Simulation summary

- reaction Ru(chd)(CO)3* → Ru(cyclo[CH2CHCHCHCHCH])(CO)3* + H* on Ru(0001) precovered with 10.1 O per nm², 1.59 nm² cell, chd: 1,3-cyclohexadiene: harmonic transition-state theory on optB88-vdW//rev-vdW-DF2 (remark: the same calculation in rev-vdW-DF2 missed its lab check on clean surfaces' barriers) log10 of the forward rate constant in s⁻¹ (200 °C) 9.0, log10 of the forward rate constant in s⁻¹ (300 °C) 10.4, log10 of the forward rate constant in s⁻¹ (400 °C) 11.4, log10 of the backward rate constant in s⁻¹ (300 °C, per site at unit coverages) 5.3, log10 of the reaction probability per collision from the gas (300 °C, if the layer doesn't block it) -0.7
- the reaction CH3CH2I* → C2H5* + I* on Mo(110): harmonic transition-state theory on rev-vdW-DF2 (remark: this method missed its lab check on barriers) log10 of the forward rate constant in s⁻¹ (200 °C) 10.8, log10 of the forward rate constant in s⁻¹ (300 °C) 11.3, log10 of the forward rate constant in s⁻¹ (400 °C) 11.5, log10 of the backward rate constant in s⁻¹ (300 °C, per site at unit coverages) -6.2, log10 of the reaction probability per collision from the gas (300 °C) 0.0
- dissociation of adsorbed cyclo[C(CH2CH3)(O)CHCHCHCH] into cyclo[C(CH2CH3)(O)CHCCHCH]* and H* on Rh(211): harmonic transition-state theory on rev-vdW-DF2 (remark: this method missed its lab check on barriers) log10 of the forward rate constant in s⁻¹ (200 °C) 5.8, log10 of the forward rate constant in s⁻¹ (300 °C) 7.1, log10 of the forward rate constant in s⁻¹ (400 °C) 8.0, log10 of the backward rate constant in s⁻¹ (300 °C, per site at unit coverages) 7.5
- c-C5H5(a) + O(a) → c-[CCHCHCHCH](a) + OH(a) on Ir(211): harmonic transition-state theory on optB88-vdW//rev-vdW-DF2 (remark: the same calculation in rev-vdW-DF2 missed its lab check on barriers) log10 of the forward rate constant in s⁻¹ (200 °C, per site at unit coverages) -4.6, log10 of the forward rate constant in s⁻¹ (300 °C, per site at unit coverages) -1.4, log10 of the forward rate constant in s⁻¹ (400 °C, per site at unit coverages) 0.8, log10 of the backward rate constant in s⁻¹ (300 °C, per site at unit coverages) 2.4